Task: estimate the MACE-MPA-0 (machine-learned potential) result for Ba2CaTaSe6 (space group C2/m, no. 12) (remark: doubtful: it relaxed to a cell whose proportions differ from the given one's by over 8%).
Answer: cell volume per atom 30.5 Å3/atom

Task: estimate the GGA-PBEsol result for Hf2N2S (space group Immm, no. 71).
Answer: calculated direct band gap 2.002 eV

Q: What does SevenNet-l3i5 (machine-learned potential) give for TaGaF6 (space group Fm-3m, no. 225) (remark: without LO-TO splitting)?
A: The ω_max(Γ) is 667 cm⁻¹.

Q: What does HSE give for Li2Zn3 (space group P-3m1, no. 164)?
A: The heat of formation is 0.06 eV per atom.

Q: What does OFR2 give for MnGaGe (space group Fmmm, no. 69) (remark: doubtful: the result may owe much to the strain of another method's geometry)?
A: The highest spin moment of any atom is 2.497 μB.
Experimentally, MnGaGe (Cu2Sb type, P4/nmm) has an ordered moment of 1.66 μB (for Mn, M(I) site).

Q: What does HSE give for Rb4GaBr5 (space group I4, no. 79) (on the lattice of K4GaBr5)?
A: The minimum optical phonon frequency ω_min at the Γ point (imaginary modes negative) is 34.87 cm⁻¹.

Task: estimate the r²SCAN+SOC result for Nb2VIr (space group Ama2, no. 40).
Answer: cell volume per atom 15.9 Å3/atom

Q: What does HSE06+BSE give for hafnon (HfSiO4) (+2% biaxial strain in the (100) plane)?
A: The lowest direct exciton binding energy is 0.995 eV, the optical gap (lowest bright exciton) is 6.377 eV and the 589 nm refractive index with excitonic contributions included is 2.030.

Q: What does LDA (VWN) give for ordered Mg0.5Cd0.5S (space group P4/mmm, no. 123) (on the lattice of MgCdSe2)?
A: The calculated VBM–CBM gap is 0.00 eV.

Q: What does WC give for inverse perovskite La3InO (at 1.5 GPa)?
A: The near-Fermi-level density of states (DOS, window half-width ≈ 0.2 eV) is 0.630 states/eV per atom.

Task: estimate the r²SCAN result for WPtCu (space group P4/nmm) (-2% biaxial strain in the (110) plane).
Answer: strain perpendicular to the (110) plane 2.494 %

Q: What does EAM (force field) give for Ti5Ta (space group P-62m)?
A: The minimum optical phonon frequency ω_min at the Γ point (imaginary modes negative) is 92.95 cm⁻¹.

Q: What does MACE-MPA-0+D3(BJ) (machine-learned potential) give for Y2ScInN4 (space group Pmm2, no. 25)?
A: The cell volume per atom is 13.2 Å3/atom.

Q: What does HSE give for Ag2PtPd (space group P4/mmm, no. 123)?
A: The near-Fermi-level density of states (DOS, window half-width ≈ 0.2 eV) is 0.269 states/eV per atom and the ⟨vF⟩ is 12.00 10⁵ m/s.

Task: estimate the HSE result for Pb3GeSn2S2Se4 (space group Amm2, no. 38).
Answer: calculated VBM–CBM gap 0.50 eV

Task: estimate the GGA-PBEsol result for LuTiSbO6 (space group P312, no. 149).
Answer: cell volume per atom 12.1 Å3/atom